DFT results

Calculations on an ordered monolayer of the carboxylic acid C5H10O2 (R-COOH → RCOO* + H*, R = butyl, H* on a surface anion) on pristine (0001) face of the α polymorph of Al$_{2}$O$_{3}$ with rev-vdW-DF2 (remark: not checked against measurements; a small difference, which magnifies errors; at one density or more, a surface atom has sunk, which raises the work function, and another form may be as low) yield a reaction energy per additional molecule as coverage goes from 2.56 to 3.41 nm⁻² (negative if favourable) of -2.1 eV and a reaction energy per additional molecule as coverage goes from 3.41 to 5.11 nm⁻² (negative if favourable) of -2.3 eV. Calculations on an ordered monolayer of the phosphonic acid C18H39O3P (R-PO(OH)2 → RPO3* + H2, R = octadecyl) on clean Cu(111) with BEEF-vdW on rev-vdW-DF2 geometries (remark: not checked against measurements; a small difference, which magnifies errors) yield a reaction energy per additional molecule as coverage goes from 3.64 to 4.55 nm⁻² (negative if favourable) of -2.8 eV. Calculations on an inhibitor layer of imidazole (bound by imidazole → C3H3N2* + ½ H2) on clean Mo(110) (in-plane cell area 1.54 nm²) with rev-vdW-DF2//r²SCAN+rVV10 (remark: r2SCAN+rVV10 missed its lab check on layers' densities and losses) yield a differential adsorption reaction energy per molecule, 0 → 0.7 molecules/nm² (negative = exothermic) of -2.32 eV, a differential adsorption reaction energy per molecule, 0.7 → 1.3 molecules/nm² (negative = exothermic) of -2.20 eV, a differential adsorption reaction energy per molecule, 1.3 → 2 molecules/nm² (negative = exothermic) of -2.16 eV, a differential adsorption reaction energy per molecule, 2 → 2.6 molecules/nm² (negative = exothermic) of -2.07 eV, a differential adsorption reaction energy per molecule, 2.6 → 3.3 molecules/nm² (negative = exothermic) of -1.84 eV and a differential adsorption reaction energy per molecule, 3.3 → 3.9 molecules/nm² (negative = exothermic) of -1.83 eV. Calculations on an inhibitor layer of trichloro(propyl)silane (bound by Si(nPr)Cl3 + H* → SiC3H7Cl2* + HCl) on amorphous HfO$_{2}$ with 6.7 OH/nm² (in-plane cell area 1.19 nm²) with optB88-vdW//r²SCAN+rVV10 (remark: r2SCAN+rVV10 missed its lab check on layers' densities and losses; one patch of a glass that a learned potential made) yield a differential adsorption reaction energy per molecule, 0 → 0.8 molecules/nm² (negative = exothermic) of -1.08 eV, a differential adsorption reaction energy per molecule, 0.8 → 1.7 molecules/nm² (negative = exothermic) of -0.95 eV, a differential adsorption reaction energy per molecule, 1.7 → 2.5 molecules/nm² (negative = exothermic) of -0.67 eV and a differential adsorption reaction energy per molecule, 2.5 → 3.3 molecules/nm² (negative = exothermic) of -0.27 eV. With optB88-vdW on rev-vdW-DF2 geometries, we obtain for an ordered monolayer of the thiol C12H23F3S (R-SH → RS* + ½ H2, R = 12,12,12-trifluorododecyl) on clean W(110) (remark: not checked against measurements; a small difference, which magnifies errors) a reaction energy per additional molecule as coverage goes from 3.54 to 4.04 nm⁻² (negative if favourable) of -3.7 eV and a reaction energy per additional molecule as coverage goes from 4.04 to 4.72 nm⁻² (negative if favourable) of -3.8 eV. With optB88-vdW//r²SCAN+rVV10, we obtain for an inhibitor layer of methanethiol (bound by MeSH → CH3S* + ½ H2) on clean Ru(0001) (in-plane cell area 1.57 nm²) (remark: r2SCAN+rVV10 missed its lab check on layers' densities and losses) a differential adsorption reaction energy per molecule, 5.1 → 5.7 molecules/nm² (negative = exothermic) of -1.50 eV, a differential adsorption reaction energy per molecule, 5.7 → 6.3 molecules/nm² (negative = exothermic) of -1.36 eV and a differential adsorption reaction energy per molecule, 6.3 → 7 molecules/nm² (negative = exothermic) of -0.36 eV. Calculations on an ordered monolayer of the aminosilane C10H17NSi (O-H* + R-SiMe2(NMe2) → O-SiMe2R* + HNMe2, R = phenyl) on α-quartz SiO$_{2}$(0001) slab with a geminal hydroxyl coverage of 9.7 OH/nm² with BEEF-vdW on rev-vdW-DF2 geometries (remark: not checked against measurements; a small difference, which magnifies errors) yield a reaction energy per additional molecule as coverage goes from 1.95 to 2.44 nm⁻² (negative if favourable) of -0.1 eV.